4H-silicon carbide in P63mc, complex formed by chlorine replacing carbon and a silicon monovacancy (ClC–VSi), 4H polytype, charge +2, spin 3/2, on the hexagonal site of Si and the quasi-cubic site of C, about Cs symmetry, nucleus: Si with 4 C at 1.85 to 1.90 Å, 1.85 Å from the atom with the most spin, mean of 2 alike
functional: DD-PBE0 on HSE06 geometries
remark: a state with opposed spins is lower; the ground state is unsure; the isotropic part lacks core polarization
Si-29 contact hyperfine constant: 10.2 MHz
anisotropic ²⁹Si hyperfine constant b (A∥ = a + 2b): -0.13 MHz

gaseous CO(OH)2, name: carbonic acid
functional: binary-encounter-Bethe (BEB) theory on Hartree-Fock orbitals with an ωB97M-V threshold
maximum total EI cross section: 6.03 Å²

the aqueous cleavage of the Si-O bond of Si(OCH3)2(CH2OC(O)(C(CH3)(=CH2)))-OCH3 by OH⁻, 3 further explicit waters, etchant at 1 mol/L, associative path
functional: ωB97M-V/SMD//B3LYP-D4
remark: this method missed its lab check; the change with temperature is unreliable
ΔG‡(80 °C, largest rise from reactants or any earlier minimum): 65.5 kJ/mol
per-bond log10 TST rate (rate in s⁻¹) for 1 M etchant at T = 80 °C: 3.2

IrH(CO)3 adsorbed on the Ir(111) surface
functional: optB88-vdW//rev-vdW-DF2
remark: the same calculation in rev-vdW-DF2 missed its lab check
formation energy ΔEf with respect to solid iridium and gaseous CH4, H2O and H2: 3.15 eV

otherwise clean Ge(001)-2×1, strained by +1.5% in its plane, reaction SiH2* → SiH* + H* (decomposition of an adsorbed fragment; the group's H moves to a surface Ge atom that is two bonds from its site) bridging the two atoms of one dimer (Ge and Ge), 2.64 nm² cell
functional: r2SCAN+rVV10
TS distance between the H and Ge atoms that become bonded: 1.72 Å
TS bond length of the Si–H bond that is cleaved: 2.11 Å
lower bound on the imaginary frequency of the transition state: 816 cm⁻¹

gaseous Nb(vinyl)F4, name: tetrafluoro(vinyl)niobium
functional: ωB97M-V without VV10//ωB97X-D3(BJ)
dipole moment μ: 2.07 D

gaseous Si(O)MeF⁺, doublet, cation of: fluoro(methyl)oxosilicon
functional: ωB97X-D3(BJ)
ZPE: 1.157 eV
harmonic frequency of the softest vibrational mode: 53 cm⁻¹
harmonic wavenumber of the highest-frequency mode: 3164 cm⁻¹

isolated neutral Ag–In atom pair, different orbitals for different spins, lowest state found
functional: scalar-relativistic r2SCAN
remark: spin-contaminated, so the true ground state's may differ
Nα − Nβ at R = 0.6 Å: 0.00

surface-fluorinated monoclinic HfO2(-111) (F coverage: 18.3 atoms/nm²), reaction Hf(NH3)* + NH3(g) → Hf(NH3)2* at a top Hf atom (originally bonded to already come out onto the surface, 6.3 Å from its site, and has 6 F), with surface reconstruction, 1.31 nm² surface cell
functional: r2SCAN+rVV10
remark: not checked against measurements; the surface has many rebuilt forms, and lower ones may exist; the surface is metastable, as it has a lower form
ΔE of ligand uptake: -1.55 eV

bare Cu(111) surface, MoO2Br2 adsorbed, slab cell with a surface area of 0.88 nm²
functional: optB88-vdW//r2SCAN+rVV10
remark: not checked against measurements
E_ads of the molecule (negative = bound): -1.15 eV

a-SiO2 (4.1 OH/nm²), F atom (in CF2; bonded to C; one of 2 alike) of reacted CF2 (inserted into a surface Si-O bond), surface coverage 0.69 nm⁻²
functional: r2SCAN+rVV10
remark: one small patch, and a learned potential made the glass; the surface is metastable, as it has a lower form; other products may be lower
F-C bond distance: 1.37 Å
height h above the top non-H atom of the adsorbate-free slab: 0.3 Å

amorphous InGaZnO4, Zn atom (bonded to 4 O; to 5 O without the defect; 2.58 Å from the defect) at an O vacancy (charge 0; the missing O was bonded to 1 In and 3 Zn; nearest metals In at 1.6 Å, Zn at 1.8 Å, Zn at 2.2 Å, Zn at 2.6 Å and In at 3.2 Å)
functional: HSE06 on r2SCAN geometries
remark: such values missed their lab check; a learned potential made the glass
C_Q (e²qQ/h) of ⁶⁷Zn: -27.0 MHz